DFT results

With r2SCAN+rVV10, we obtain for Br3 Cl3 I1 Nb3 Te1 in Cm a net spin moment of 0.0 μ_B/atom. Calculations on Al1 Co1 O3 in R3c with r2SCAN+U yield a net spin moment of 0.0 μ_B/atom. With DFT-r2SCAN, we obtain for N6 Si5 in P21/m a crystal density of 2.54 g cm⁻³ and a cohesion energy of 5.74 eV/atom. With an optimally tuned hybrid with spin-orbit coupling, we obtain for Al3 Cu5 Ga2 O10 in R-3m a computed E_gap of 3.5 eV. With r2SCAN+rVV10, we obtain for SnS2 in R-3m a net spin moment of 0.0 μ_B/atom. With DFT-r2SCAN, we obtain for N8 Sc3 Ta1 Zr3 in R-3m a net spin moment of 0.0 μ_B/atom. With r2SCAN+rVV10, we obtain for Nb2 O6 Pb1(100) in Amm2 a surface energy σ of 0.9 J/m^2. With DFT-r2SCAN, we obtain for Al4 Fe2 Ga2 Ru9 Ta1 in P-1 a modulus of rigidity of 123 GPa and a tensile modulus of 314 GPa. Calculations on AcBiO4 in Cmc21 with DFT-HSE06 yield a computed smallest direct band-gap energy E_g,dir of 2.31 eV, a crystal density of 8.96 g cm⁻³ and an E_hull (compound itself excluded from the hull) of 21 meV atom⁻¹. With DFT-r2SCAN, we obtain for Nb2 Sn1 Ta1 in Ama2 a ρ_ph(300 K) along the best-conducting direction (r2SCAN) of 151.25 uOhm cm, a r2SCAN electrical resistivity anisotropy ratio (max/min) of 1.19, a phonon-limited resistivity at 77 K from the Ziman formula (r2SCAN) of 30.91 uOhm cm, a r2SCAN phonon-limited TCR at 300 K of 0.351 % per K, a Drude momentum relaxation time at T = 300 K calculated with r²SCAN of 2.5 fs and an intraband plasma energy at the r2SCAN level of 3.46 eV. With DFT-r2SCAN, we obtain for O8 Sn6 Ti1 in P21/c a crystal density of 5.62 g cm⁻³, an E_hull (compound itself excluded from the hull) of 60 meV atom⁻¹ and a cohesion energy of 4.86 eV/atom. Calculations on Ba1 Nb1 O6 Ta1 in P-3 with r2SCANh, of the electrons alone, at long wavelengths yield an optical birefringence of 0.254 and an index of refraction (n) of 1.913. With DFT-r2SCAN, we obtain for B4 Dy1 Mg1(010) in Cmmm a surface energy σ of 2.0 J/m^2. Calculations on Au2 O8 Pd1 Zn4 in Pmmm (temperature: 300) with Boltzmann equation in PET-MAD, on a structure that the potential relaxed and DFT didn't yield a fractional contribution of the wave-like channel to κ_ph at T = 300 K from the BTE using a machine-learning potential (MLP) of 2.10 %, a fractional four-phonon scattering rate Γ_4/Γ_tot of heat-carrying phonons at 300 K from the Boltzmann transport equation (BTE) using an ML interatomic potential of 16.6 %, a cutoff MFP giving half of the total lattice thermal conductivity at 300 K by the BTE with a machine-learned force field of 34.4 nm, a lattice contribution to the a-axis thermal conductivity at 300 K (MLFF + BTE) of 18.15 W/mK, a bb component of the lattice thermal conductivity tensor at 300 K (BTE with MLIP force constants) of 5.19 W/mK and a MLIP-based BTE lattice thermal conductivity along c at 300 K of 6.50 W/mK. With DFT-r2SCAN, we obtain for Ba4 Nb3 O12 Sc1 in Im-3m a crystal density of 6.37 g cm⁻³, an E_hull (compound itself excluded from the hull) of 12 meV atom⁻¹, a cohesion energy of 6.54 eV/atom and a DOS at the Fermi level of 0.27 per eV per atom. With DFT-HSE06, we obtain for F4 Fe1 in I41md a largest site-resolved magnetic moment of 3.13 Bohr magnetons, a μ_0M_s of 0.00 T and an energy change from FM to the most stable non-FM ordering of -9 meV per magnetic atom.